First-principles data

[PBEsol] CsCdI3 [Pm-3m]: volume = 41.0 Å³/atom